Relaxed structures from a DFT study of the reaction Si-Si + CH3OH → Si-OCH3 + H-Si of one molecule with one Si-Si bond in hydrogenated amorphous silicon carbide (SiC:H) with 42% H (modelled as Si40C44H60)

They can include metastable forms, forms that only their symmetry keeps from distorting, and reference structures, such as a clean host or a free molecule. Many lattices were held, and may come from another functional. Learned potentials proposed many of the starting structures, and made any amorphous part.

A cell of the film with the gas or its products, at a minimum along the reaction's path (45 C, 64 H, 1 O and 40 Si atoms), relaxed in r2SCAN+rVV10:
150
Lattice="11.2553 -0.079 0.1815 -0.0796 11.4437 -0.0946 0.1815 -0.0948 11.2771" pbc="T T T"
C 3.971 9.427 0.005
C 0.79 2.944 0.079
Si 0.354 6.743 0.06
H 6.05 7.636 0.12
Si 8.128 10.686 0.068
C 1.968 5.859 0.345
H 5.525 2.715 0.409
C 1.67 0.031 0.631
H 9.549 5.513 0.572
C 6.53 2.958 0.749
H 1.569 8.815 0.74
H 3.271 3.557 0.861
H 2.677 6.436 0.949
Si 7.828 1.576 1.004
Si 1.914 4.142 0.993
C 9.356 2.759 1.081
H 4.246 9.56 1.059
H 4.396 1.585 1.23
Si 8.789 7.91 1.197
Si 10.982 11.201 1.221
H 7.6 5.695 1.386
Si 10.987 1.991 1.577
C 10.643 7.561 1.596
H 6.412 3.479 1.71
H 9.001 3.623 1.66
C 7.993 9.603 1.654
H 6.933 9.35 1.808
C 7.78 6.559 2.039
H 11.154 8.446 1.977
Si 2.341 0.669 2.287
C 4.147 1.334 2.26
H 6.798 6.93 2.345
H 10.616 6.85 2.436
H 5.349 10.3 2.501
C 7.37 0.883 2.786
C 0.847 1.803 2.844
H 3.991 4.106 2.785
C 1.487 4.576 2.792
H 0.439 4.928 2.764
H 8.284 6.196 2.944
Si 5.514 0.267 3.049
C 10.406 10.748 2.998
Si 8.457 10.83 3.033
H 2.09 5.446 3.072
Si 4.264 2.804 3.436
H 8.531 3.331 3.541
H 9.641 8.086 3.84
H 2.078 10.006 3.81
C 1.988 11.097 3.794
Si 1.426 3.12 3.932
Si 0.343 0.455 4.019
Si 7.514 2.33 3.953
H 5.939 5.822 4.2
Si 10.11 9.402 4.339
C 5.839 3.05 4.358
C 2.974 2.387 4.725
H 6.885 8.181 4.657
C 8.589 10.338 4.85
C 5.005 0.251 4.886
H 9.803 4.644 5.071
H 3.214 5.319 5.066
Si 3.132 0.513 5.15
Si 5.67 4.732 5.171
H 5.199 10.715 5.186
H 0.836 8.558 5.394
Si 5.835 1.727 5.722
C 7.784 1.786 5.735
Si 7.554 9.049 5.67
Si 0.073 3.036 5.756
C 3.889 4.928 5.842
H 10.203 6.603 5.815
C 11.151 8.979 5.848
C 10.955 1.033 5.933
C 9.862 4.119 6.031
Si 9.101 0.4 6.066
H 0.157 9.964 6.224
Si 3.215 3.233 6.34
Si 8.22 3.439 6.57
H 3.925 5.697 6.62
H 4.365 8.306 6.585
C 6.769 4.779 6.692
H 6.203 10.94 6.72
H 10.118 4.882 6.773
Si 10.171 7.67 6.845
C 6.525 9.921 6.877
C 2.567 0.224 6.989
H 2.457 8.984 6.951
C 1.448 3.031 7.119
C 8.36 8.051 7.121
C 4.797 2.318 7.186
Si 1.009 1.177 7.302
H 2.767 7.271 7.555
Si 5.208 8.963 7.618
Si 7.278 6.477 7.684
C 8.807 11.276 7.728
H 8.588 2.961 7.918
H 0.151 6.081 7.862
Si 2.595 10.068 7.938
H 1.233 3.574 8.05
Si 5.699 3.799 7.981
H 8.134 0.552 8.114
Si 3.967 0.842 8.116
Si 7.854 9.743 8.134
H 6.803 1.548 8.327
H 2.31 5.813 8.345
H 9.741 0.111 8.415
C 10.94 6.937 8.412
H 10.474 9.666 8.492
C 4.358 10.435 8.514
H 8.509 4.52 8.55
C 2.672 6.83 8.555
C 5.892 7.456 8.642
H 3.475 4.343 8.836
H 6.731 3.49 8.959
C 8.231 5.485 8.963
C 0.459 0.806 9.09
C 4.494 4.645 9.093
Si 4.402 6.483 9.283
Si 1.138 7.686 9.282
C 6.89 1.394 9.4
H 3.204 2.671 9.415
C 1.544 9.525 9.422
H 10.798 1.302 9.459
H 8.321 2.72 9.543
Si 11.212 10.401 9.547
H 6.874 0.337 9.596
H 10.256 3.082 9.558
C 3.328 1.624 9.702
Si 9.664 6.317 9.695
H 7.572 5.276 9.821
O 8.143 1.83 9.892
H 6.058 1.891 9.893
C 7.111 9.838 9.975
H 4.703 4.215 10.081
H 9.23 8.55 10.134
Si 6.974 8.005 10.202
Si 5.235 10.339 10.175
Si 1.687 1.314 10.519
H 4.112 1.633 10.465
H 2.57 5.715 10.618
C 8.777 7.665 10.578
H 4.428 6.658 10.742
Si 10.6 3.484 10.948
H 5.345 0.181 10.999
C 10.467 5.31 11.041
H 4.183 8.255 11.098
Si 2.342 9.759 11.132
C 10.211 10.304 11.108
H 7.131 3.59 11.323
H 10.367 9.241 11.326

A cell of the film with the gas or its products, at a minimum along the reaction's path (45 C, 64 H, 1 O and 40 Si atoms), relaxed in r2SCAN+rVV10:
150
Lattice="11.2553 -0.079 0.1815 -0.0796 11.4437 -0.0946 0.1815 -0.0948 11.2771" pbc="T T T"
C 0.699 2.942 0.007
Si 0.381 6.756 -0.035
H 6.451 1.937 0.248
C 1.963 5.834 0.296
H 9.549 5.583 0.484
C 1.621 0.04 0.561
H 6.883 4.48 0.707
H 1.839 8.802 0.654
H 3.162 3.5 0.886
H 2.673 6.386 0.921
H 4.375 10.238 0.925
Si 1.821 4.126 0.957
C 9.269 2.94 1.086
Si 8.82 7.989 1.091
Si 10.941 11.189 1.122
H 4.41 1.678 1.194
Si 7.469 2.253 1.28
H 5.478 3.753 1.445
Si 10.858 1.991 1.484
C 10.684 7.63 1.479
C 7.964 9.699 1.46
C 6.555 3.898 1.585
H 6.905 9.423 1.585
H 9.226 3.847 1.712
H 6.827 6.64 1.76
H 11.221 8.507 1.846
H 8.326 5.748 2.046
C 7.867 6.738 2.078
Si 2.28 0.717 2.206
C 4.102 1.391 2.207
H 10.642 6.932 2.33
H 6.71 4.523 2.459
H 5.361 10.354 2.511
C 7.29 0.997 2.748
C 0.75 1.826 2.749
C 1.364 4.598 2.738
H 0.313 4.941 2.711
H 3.883 4.156 2.848
C 10.348 10.769 2.891
Si 8.404 10.911 2.871
Si 5.455 0.331 3.034
H 1.962 5.471 3.017
H 7.859 7.049 3.125
Si 4.182 2.833 3.437
H 8.506 3.313 3.68
H 9.586 8.105 3.697
H 2.012 10.034 3.692
C 1.917 11.125 3.7
Si 0.267 0.472 3.925
Si 1.312 3.136 3.869
Si 7.432 2.348 4.034
Si 10.036 9.419 4.205
C 5.746 3.034 4.4
H 5.967 5.8 4.357
H 6.812 8.136 4.472
C 2.859 2.397 4.679
C 8.491 10.336 4.688
C 4.906 0.264 4.858
Si 3.036 0.521 5.083
H 3.181 5.375 5.118
H 0.728 8.428 5.123
H 5.073 10.711 5.131
H 9.616 4.633 5.161
Si 5.608 4.676 5.265
Si 7.502 8.973 5.488
Si 5.719 1.71 5.747
H 10.264 6.51 5.694
C 11.112 8.912 5.675
C 10.853 1.036 5.832
C 7.662 1.732 5.798
Si 11.224 2.952 5.883
C 3.823 4.909 5.879
Si 8.988 0.375 5.964
H 0.262 9.85 6.038
C 9.742 4.072 6.093
Si 3.103 3.221 6.31
H 4.316 8.226 6.457
H 6.208 10.864 6.555
Si 8.139 3.339 6.68
H 3.882 5.622 6.703
Si 10.15 7.589 6.704
C 6.495 9.835 6.707
C 6.687 4.644 6.797
H 2.415 8.924 6.839
C 2.467 0.188 6.904
H 10.018 4.81 6.855
C 8.312 7.92 6.945
C 1.338 3.006 7.064
Si 0.916 1.148 7.223
C 4.647 2.31 7.171
H 9.964 10.367 7.163
H 2.706 7.065 7.403
Si 5.17 8.907 7.462
C 9.066 10.901 7.459
Si 7.223 6.371 7.628
H 0.125 6.048 7.79
Si 2.59 10.019 7.811
Si 7.829 9.624 7.933
Si 3.875 0.804 8.027
H 8.512 2.857 8.025
H 1.109 3.533 8.001
Si 5.627 3.645 8.096
H 2.29 5.656 8.316
C 10.921 6.919 8.315
C 4.358 10.419 8.305
H 9.465 0.094 8.363
C 2.645 6.693 8.432
C 5.85 7.42 8.521
H 10.6 9.484 8.492
H 8.392 4.425 8.656
H 6.576 2.91 8.94
C 0.428 0.746 9.02
C 8.172 5.444 8.969
H 7.466 0.816 9.218
H 3.01 2.603 9.186
Si 4.365 6.499 9.228
Si 1.169 7.641 9.177
H 9.131 1.43 9.346
C 1.648 9.476 9.349
H 10.758 1.2 9.432
C 4.678 4.665 9.354
H 10.161 3.095 9.524
H 3.697 4.212 9.518
Si 11.303 10.318 9.476
C 3.239 1.616 9.608
Si 9.639 6.311 9.608
C 7.15 9.814 9.736
C 8.193 1.307 9.868
H 7.533 5.335 9.861
Si 5.361 10.538 9.885
Si 6.935 8 10.043
H 9.232 8.515 9.984
H 7.822 2.303 10.1
H 5.629 0.526 10.306
H 4.058 1.798 10.313
H 5.218 4.484 10.296
Si 1.625 1.314 10.458
C 8.743 7.672 10.476
H 2.591 5.68 10.583
H 4.235 6.997 10.61
Si 10.53 3.536 10.89
C 10.47 5.359 10.96
Si 2.457 9.825 11.044
C 10.303 10.161 11.011
O 8.387 0.601 11.083
Si 8.424 10.385 11.051
H 10.552 9.12 11.238
C 4.321 9.753 11.206
H 6.19 7.595 11.258
H 4.537 8.68 11.257

A cell of the film after the reaction (45 C, 64 H, 1 O and 40 Si atoms), relaxed in r2SCAN+rVV10:
150
Lattice="11.2553 -0.079 0.1815 -0.0796 11.4437 -0.0946 0.1815 -0.0948 11.2771" pbc="T T T"
C 0.752 2.938 0.045
Si 0.43 6.755 0.002
H 6.052 7.666 0.04
H 6.449 1.942 0.31
C 2.01 5.833 0.341
H 9.6 5.579 0.525
C 1.659 0.034 0.58
H 6.946 4.451 0.741
H 1.822 8.795 0.651
H 3.216 3.503 0.919
Si 1.872 4.122 0.996
H 2.719 6.384 0.969
H 4.375 10.098 0.961
C 9.323 2.937 1.14
Si 8.87 7.972 1.133
Si 10.979 11.184 1.141
H 4.46 1.672 1.219
Si 7.514 2.219 1.315
Si 10.911 1.985 1.525
H 5.537 3.748 1.493
C 10.735 7.63 1.512
C 8.012 9.674 1.511
C 6.616 3.882 1.627
H 6.954 9.393 1.639
H 0.012 8.59 1.693
H 9.274 3.842 1.766
H 6.895 6.596 1.795
H 8.404 5.737 2.129
C 7.927 6.72 2.128
Si 2.332 0.701 2.226
C 4.15 1.383 2.23
H 10.702 6.934 2.365
H 6.781 4.518 2.493
H 5.403 10.346 2.512
C 7.336 0.979 2.784
C 0.808 1.804 2.781
C 1.412 4.582 2.781
H 0.36 4.922 2.754
H 3.93 4.147 2.881
C 10.395 10.754 2.918
Si 8.451 10.894 2.912
Si 5.504 0.319 3.051
H 2.008 5.455 3.066
H 7.895 7.055 3.167
Si 4.234 2.822 3.463
H 8.545 3.324 3.683
H 9.672 8.077 3.74
H 2.078 10.013 3.712
C 1.978 11.103 3.719
Si 1.368 3.112 3.903
Si 0.327 0.445 3.95
Si 7.483 2.351 4.045
Si 10.091 9.402 4.242
C 5.795 3.024 4.426
H 6.02 5.788 4.392
H 6.884 8.099 4.521
C 2.917 2.378 4.709
C 8.543 10.309 4.721
C 4.963 0.245 4.876
Si 3.094 0.503 5.106
H 5.131 10.689 5.142
H 9.685 4.612 5.187
H 3.237 5.358 5.162
Si 5.664 4.661 5.298
H 0.822 8.579 5.291
Si 7.557 8.954 5.532
H 10.331 6.527 5.737
Si 5.789 1.688 5.762
C 7.739 1.725 5.785
C 11.125 8.968 5.761
C 10.917 0.993 5.869
Si 11.28 2.924 5.915
C 3.882 4.89 5.92
Si 9.064 0.345 5.977
C 9.807 4.056 6.123
H 0.116 9.946 6.153
Si 3.167 3.199 6.34
H 4.357 8.181 6.512
H 6.228 10.824 6.584
Si 8.203 3.317 6.697
H 3.937 5.598 6.749
C 6.53 9.801 6.742
C 6.751 4.626 6.827
Si 10.203 7.604 6.75
C 2.526 0.173 6.926
H 10.087 4.794 6.882
H 2.465 8.906 6.856
C 8.371 7.924 6.997
C 1.4 2.988 7.089
Si 0.98 1.132 7.247
C 4.719 2.28 7.198
H 2.764 7.054 7.451
Si 5.213 8.873 7.507
C 8.773 11.166 7.604
Si 7.279 6.357 7.674
H 0.167 6.051 7.822
Si 2.626 10.004 7.827
H 8.04 0.384 8.007
H 8.566 2.818 8.044
H 1.167 3.509 8.028
Si 7.866 9.617 7.982
Si 3.932 0.781 8.056
Si 5.694 3.618 8.125
H 9.712 -0.019 8.296
C 4.395 10.388 8.344
H 2.331 5.657 8.372
C 10.964 6.919 8.356
H 10.564 9.638 8.389
C 2.696 6.692 8.483
C 5.903 7.397 8.573
H 8.466 4.41 8.675
C 0.47 0.767 9.042
H 6.651 2.902 8.98
C 8.233 5.422 9.003
H 3.05 2.583 9.192
Si 1.206 7.638 9.209
Si 4.42 6.466 9.27
C 1.643 9.483 9.346
H 9.103 1.26 9.418
H 10.812 1.253 9.427
C 4.718 4.628 9.367
H 7.33 1.042 9.541
H 3.727 4.184 9.496
Si 11.305 10.341 9.463
C 3.285 1.603 9.628
H 10.2 3.082 9.579
Si 9.688 6.301 9.649
C 7.178 9.799 9.8
H 7.592 5.297 9.891
Si 5.377 10.498 9.937
C 8.237 1.36 10.05
H 9.262 8.505 10.026
Si 6.976 7.983 10.103
H 4.102 1.801 10.332
H 8.123 2.415 10.291
H 5.228 4.431 10.323
H 5.615 0.48 10.396
Si 1.67 1.312 10.483
C 8.785 7.656 10.519
H 2.642 5.678 10.629
H 4.309 6.921 10.666
Si 10.581 3.532 10.94
C 10.522 5.354 11.002
Si 2.459 9.814 11.049
C 10.326 10.168 11.016
Si 8.448 10.382 11.114
O 8.416 0.612 11.248
H 4.498 8.598 11.208
H 10.578 9.127 11.238
C 4.318 9.679 11.219

A cell of the film with the gas or its products, at a minimum along the reaction's path (45 C, 64 H, 1 O and 40 Si atoms), relaxed in r2SCAN+rVV10:
150
Lattice="11.2553 -0.079 0.1815 -0.0796 11.4437 -0.0946 0.1815 -0.0948 11.2771" pbc="T T T"
Si 0.364 6.791 -0.046
C 6.585 2.834 0.285
C 1.968 5.903 0.25
C 1.653 0.107 0.524
H 9.547 5.579 0.488
H 1.739 8.863 0.593
H 3.222 3.576 0.783
Si 7.861 1.6 0.919
Si 1.88 4.193 0.897
H 2.682 6.446 0.879
H 4.314 9.96 0.91
C 9.332 2.825 1
H 4.411 1.702 1.124
H 6.353 3.524 1.112
Si 8.802 7.993 1.082
Si 10.975 11.269 1.12
H 7.565 5.808 1.224
Si 10.968 2.061 1.48
H 4.523 7.739 1.509
C 10.668 7.66 1.468
C 8 9.692 1.541
H 8.948 3.685 1.565
H 6.938 9.434 1.681
H 11.189 8.559 1.808
C 7.812 6.624 1.918
C 4.152 1.427 2.149
Si 2.334 0.757 2.176
H 6.859 6.988 2.317
H 10.654 6.984 2.336
O 4.422 7.238 2.332
H 5.378 10.394 2.409
C 7.37 0.974 2.687
C 0.831 1.88 2.742
H 3.986 4.199 2.679
C 1.463 4.653 2.695
H 0.423 5.029 2.678
H 8.371 6.19 2.757
H 2.569 8.067 2.861
C 10.4 10.819 2.903
Si 5.511 0.364 2.952
H 2.097 5.508 2.954
Si 8.459 10.904 2.95
C 3.605 7.984 3.228
Si 4.258 2.904 3.337
H 4.004 8.992 3.402
H 8.53 3.429 3.453
H 9.63 8.169 3.74
H 2.049 10.099 3.708
C 1.974 11.188 3.684
Si 1.406 3.2 3.834
Si 0.326 0.535 3.922
Si 7.51 2.434 3.867
H 3.607 7.449 4.181
C 5.83 3.134 4.271
H 6.041 5.913 4.278
Si 10.113 9.476 4.253
H 6.935 8.22 4.542
C 2.96 2.475 4.619
C 4.993 0.334 4.782
C 8.598 10.416 4.788
Si 3.117 0.598 5.038
H 9.755 4.713 5.028
H 3.251 5.418 5.036
H 5.182 10.793 5.074
Si 5.698 4.778 5.169
H 0.836 8.589 5.281
Si 5.823 1.806 5.633
C 7.77 1.873 5.641
Si 7.573 9.087 5.574
H 10.185 6.66 5.715
C 11.161 9.024 5.749
C 10.926 1.099 5.845
Si 11.313 3.029 5.846
C 3.91 4.988 5.805
Si 9.063 0.507 6.014
C 9.849 4.181 5.982
H 0.188 10.004 6.121
Si 3.204 3.299 6.249
H 4.374 8.317 6.466
Si 8.238 3.467 6.563
H 3.958 5.722 6.614
H 6.187 10.97 6.564
C 6.776 4.758 6.716
H 10.118 4.938 6.726
Si 10.17 7.719 6.753
H 2.469 9.002 6.827
C 6.522 9.962 6.751
C 2.533 0.274 6.858
C 1.435 3.094 7.016
C 8.367 8.114 7.05
C 4.748 2.374 7.087
Si 0.989 1.24 7.19
H 2.768 7.162 7.43
Si 5.205 9.005 7.488
Si 7.264 6.504 7.647
C 8.731 0.058 7.81
H 0.141 6.114 7.764
Si 2.592 10.111 7.79
H 8.621 2.953 7.902
H 1.216 3.633 7.948
Si 3.939 0.887 7.978
Si 5.746 3.702 8.005
Si 7.836 9.862 8.032
H 7.882 0.702 8.104
H 2.331 5.753 8.33
C 10.935 6.971 8.316
C 4.358 10.499 8.325
H 10.436 9.793 8.352
H 9.543 0.353 8.463
C 2.688 6.789 8.459
H 8.361 4.494 8.648
C 5.885 7.536 8.555
H 6.721 2.923 8.807
C 0.458 0.87 8.979
C 8.165 5.515 8.969
H 2.98 2.683 9.091
Si 4.428 6.54 9.222
Si 1.158 7.711 9.171
C 4.772 4.704 9.258
C 1.553 9.572 9.288
H 10.803 1.372 9.352
H 3.794 4.236 9.4
Si 11.218 10.466 9.422
C 3.268 1.718 9.533
H 10.119 3.086 9.495
Si 9.643 6.365 9.607
C 7.129 9.966 9.842
H 7.532 5.433 9.867
Si 5.32 10.603 9.929
H 9.248 8.624 10.005
Si 6.974 8.129 10.085
H 4.075 1.963 10.229
H 5.291 4.522 10.211
H 5.521 0.574 10.425
Si 1.669 1.385 10.413
H 2.582 5.764 10.53
C 8.774 7.756 10.458
H 4.339 6.901 10.65
H 7.255 3.322 10.776
Si 10.548 3.537 10.847
C 10.459 5.37 10.951
H 4.401 8.614 10.951
Si 2.39 9.876 10.988
C 10.231 10.366 10.992
C 4.245 9.686 11.133
H 5.83 2.362 11.158
C 0.933 2.911 11.243
H 10.383 9.304 11.209
Si 8.342 10.67 11.212
H 6.241 7.682 11.298

A cell of the film with the gas or its products, at a minimum along the reaction's path (45 C, 64 H, 1 O and 40 Si atoms), relaxed in r2SCAN+rVV10:
150
Lattice="11.2553 -0.079 0.1815 -0.0796 11.4437 -0.0946 0.1815 -0.0948 11.2771" pbc="T T T"
Si 0.352 6.801 -0.049
C 1.959 5.912 0.25
C 6.58 2.843 0.283
C 1.646 0.114 0.518
H 9.539 5.585 0.486
H 1.73 8.871 0.584
H 3.209 3.588 0.793
Si 7.856 1.608 0.917
Si 1.865 4.202 0.901
H 2.66 6.477 0.87
H 4.294 10.058 0.914
C 9.327 2.833 1
H 4.408 1.714 1.121
H 6.348 3.529 1.113
Si 8.793 8.007 1.076
Si 10.97 11.274 1.117
H 7.562 5.811 1.24
Si 10.963 2.065 1.479
C 10.654 7.665 1.467
C 7.991 9.704 1.536
H 8.945 3.692 1.567
H 6.927 9.452 1.669
H 11.176 8.56 1.814
C 7.783 6.649 1.915
C 4.148 1.44 2.145
Si 2.329 0.76 2.173
H 3.316 8.202 2.234
H 6.821 7.031 2.27
H 10.641 6.984 2.333
H 5.369 10.407 2.409
C 7.365 0.983 2.685
C 0.826 1.881 2.738
H 3.976 4.213 2.685
C 1.427 4.657 2.693
H 0.37 4.985 2.667
H 8.31 6.246 2.79
Si 5.506 0.374 2.95
H 4.121 6.76 2.922
C 10.393 10.822 2.899
Si 8.455 10.912 2.947
H 2.004 5.542 2.979
C 3.819 7.799 3.119
Si 4.25 2.91 3.338
H 4.72 8.395 3.312
H 8.52 3.442 3.452
H 9.618 8.177 3.738
H 2.084 10.095 3.713
C 1.978 11.185 3.673
Si 1.394 3.203 3.832
Si 0.328 0.53 3.917
Si 7.505 2.442 3.865
O 2.89 7.88 4.203
C 5.824 3.143 4.269
H 6.04 5.913 4.28
Si 10.109 9.481 4.252
H 6.936 8.224 4.544
C 2.952 2.485 4.616
C 4.988 0.345 4.78
C 8.592 10.424 4.783
Si 3.11 0.603 5.029
H 9.752 4.717 5.027
H 3.393 7.89 5.034
H 3.244 5.459 5.059
H 5.173 10.801 5.068
Si 5.691 4.779 5.176
H 0.827 8.607 5.258
Si 5.817 1.813 5.632
C 7.765 1.881 5.639
Si 7.575 9.095 5.574
H 10.171 6.664 5.712
C 11.154 9.031 5.747
C 10.922 1.101 5.841
Si 11.306 3.031 5.843
C 3.906 4.999 5.808
Si 9.059 0.513 6.009
C 9.844 4.186 5.981
H 0.174 10.013 6.122
Si 3.196 3.309 6.245
H 4.387 8.315 6.462
Si 8.234 3.474 6.562
H 3.967 5.711 6.636
H 6.183 10.977 6.557
C 6.771 4.765 6.716
H 10.116 4.942 6.724
Si 10.167 7.727 6.746
C 6.518 9.969 6.746
H 2.465 9.003 6.825
C 2.528 0.279 6.852
C 1.429 3.099 7.012
C 8.363 8.122 7.049
C 4.742 2.383 7.085
Si 0.983 1.244 7.185
H 2.744 7.148 7.422
Si 5.207 9.017 7.494
Si 7.258 6.513 7.645
C 8.724 0.065 7.806
H 0.134 6.12 7.761
Si 2.584 10.116 7.785
H 8.613 2.959 7.902
H 1.208 3.636 7.945
Si 3.932 0.894 7.972
Si 5.739 3.71 8.007
Si 7.832 9.868 8.031
H 7.874 0.709 8.099
H 2.319 5.751 8.341
C 10.927 6.977 8.313
H 10.428 9.8 8.35
C 4.351 10.504 8.318
H 9.536 0.36 8.459
C 2.675 6.789 8.456
C 5.876 7.544 8.549
H 8.35 4.5 8.648
H 6.714 2.929 8.807
C 0.452 0.876 8.975
C 8.156 5.522 8.968
H 2.974 2.689 9.086
Si 4.416 6.553 9.222
Si 1.149 7.718 9.167
H 10.797 1.378 9.347
C 4.772 4.717 9.263
C 1.548 9.579 9.283
H 3.8 4.241 9.424
Si 11.213 10.473 9.419
C 3.261 1.725 9.528
H 10.11 3.092 9.494
Si 9.635 6.372 9.603
C 7.122 9.972 9.838
H 7.524 5.444 9.867
Si 5.312 10.612 9.925
H 9.239 8.631 10
Si 6.963 8.136 10.086
H 4.068 1.969 10.224
H 5.307 4.545 10.21
H 5.523 0.59 10.395
Si 1.662 1.391 10.409
H 2.575 5.772 10.531
C 8.765 7.763 10.454
H 4.323 6.928 10.644
H 7.252 3.334 10.777
Si 10.541 3.543 10.846
C 10.45 5.376 10.948
Si 2.389 9.883 10.983
C 10.224 10.372 10.988
H 4.432 8.642 11.054
C 4.243 9.719 11.148
H 5.826 2.372 11.154
C 0.926 2.918 11.24
H 10.377 9.31 11.204
Si 8.336 10.679 11.207
H 6.225 7.687 11.293

A cell of the film with the gas or its products, at a minimum along the reaction's path (45 C, 64 H, 1 O and 40 Si atoms), relaxed in r2SCAN+rVV10:
150
Lattice="11.2553 -0.079 0.1815 -0.0796 11.4437 -0.0946 0.1815 -0.0948 11.2771" pbc="T T T"
C 0.779 2.917 0.002
C 6.685 2.839 0.339
C 1.75 0.118 0.544
Si 0.525 6.638 0.516
H 1.808 8.918 0.541
H 9.482 5.579 0.608
H 3.341 3.451 0.705
Si 2.001 4.078 0.787
H 4.398 10.091 0.93
Si 7.948 1.593 0.98
C 9.412 2.797 1.102
Si 8.73 8.008 1.122
H 4.552 1.663 1.165
H 6.463 3.534 1.164
H 7.417 5.856 1.236
Si 11.081 11.225 1.169
Si 11.043 2 1.538
C 10.514 7.696 1.564
C 8.038 9.732 1.579
H 9.041 3.642 1.694
O 1.719 7.054 1.681
H 6.957 9.569 1.702
C 7.655 6.679 1.922
H 10.999 8.618 1.885
Si 2.447 0.745 2.203
C 4.274 1.411 2.19
H 6.701 7.085 2.271
H 10.45 7.099 2.491
H 5.444 10.366 2.529
H 4.155 4.183 2.634
C 1.668 4.561 2.598
H 0.66 5.018 2.63
C 7.47 0.967 2.748
C 0.933 1.833 2.777
H 8.16 6.249 2.796
H 1.333 8.73 2.838
H 2.365 5.356 2.851
C 1.667 7.687 2.924
Si 5.615 0.349 3.024
C 10.514 10.774 2.96
Si 8.568 10.896 3
Si 4.391 2.91 3.352
H 2.678 7.694 3.358
H 8.648 3.426 3.516
H 0.996 7.169 3.63
C 2.113 11.195 3.729
Si 1.535 3.179 3.808
H 2.269 10.117 3.803
Si 7.621 2.436 3.915
H 9.73 8.151 3.929
Si 0.446 0.507 3.965
C 5.948 3.156 4.312
H 6.171 5.931 4.323
Si 10.228 9.482 4.356
C 3.085 2.51 4.634
H 7.097 8.203 4.595
C 5.104 0.363 4.85
C 8.712 10.435 4.845
H 9.847 4.748 5.041
Si 3.237 0.646 5.068
H 3.396 5.485 5.059
Si 5.826 4.798 5.218
H 5.273 10.822 5.152
H 0.984 8.717 5.431
Si 0.174 3.138 5.647
Si 7.718 9.083 5.625
Si 5.935 1.836 5.683
C 7.878 1.891 5.691
C 4.033 5.029 5.831
H 10.425 6.676 5.848
C 11.036 1.125 5.865
C 11.276 9.089 5.882
C 9.962 4.206 5.987
Si 9.172 0.53 6.056
H 0.236 10.09 6.25
Si 3.312 3.343 6.264
H 4.499 8.348 6.479
Si 8.362 3.485 6.598
H 4.092 5.753 6.647
H 6.336 10.97 6.576
H 10.243 4.955 6.735
C 6.911 4.784 6.768
H 2.607 9.077 6.804
C 6.658 9.962 6.784
C 2.645 0.339 6.876
Si 10.319 7.748 6.867
C 1.535 3.135 7.018
C 4.856 2.425 7.125
C 8.512 8.123 7.111
Si 1.086 1.279 7.206
H 3.008 7.305 7.439
Si 5.33 9.023 7.509
Si 7.43 6.52 7.708
Si 2.725 10.185 7.771
C 8.842 0.081 7.851
H 8.766 2.965 7.929
H 1.301 3.693 7.936
H 0.25 6.117 7.889
Si 4.05 0.938 8.005
H 7.982 0.715 8.138
Si 5.868 3.735 8.05
Si 7.96 9.88 8.076
H 2.482 5.86 8.225
C 4.482 10.537 8.325
C 2.86 6.869 8.436
H 10.502 9.775 8.413
H 9.643 0.389 8.511
C 11.085 6.988 8.457
H 8.609 4.523 8.641
C 6.01 7.545 8.575
H 6.842 2.946 8.846
C 0.534 0.884 8.982
C 8.381 5.521 9.011
H 3.065 2.71 9.138
Si 1.361 7.822 9.059
C 4.897 4.737 9.303
Si 4.556 6.569 9.258
C 1.681 9.651 9.254
H 10.898 1.413 9.365
Si 11.303 10.486 9.444
H 3.924 4.266 9.462
C 3.347 1.734 9.563
H 10.135 3.143 9.606
Si 9.803 6.382 9.783
H 7.707 5.366 9.871
C 7.238 9.988 9.869
Si 5.435 10.647 9.937
H 1.82 5.15 10.016
Si 7.05 8.152 10.107
H 9.316 8.626 10.076
H 4.142 1.965 10.278
H 5.424 4.569 10.255
H 5.652 0.627 10.395
Si 1.739 1.37 10.427
H 0.948 7.648 10.532
C 8.821 7.76 10.508
H 4.433 6.966 10.676
H 7.37 3.317 10.831
Si 10.596 3.539 10.97
C 2.071 5.488 11.027
Si 2.509 9.918 10.985
C 10.336 10.346 11.028
H 3.004 6.044 11.05
H 4.544 8.683 11.068
H 5.926 2.385 11.208
C 10.53 5.375 11.212
H 10.469 9.277 11.225
C 4.359 9.76 11.159
Si 8.444 10.684 11.249
H 6.293 7.737 11.31
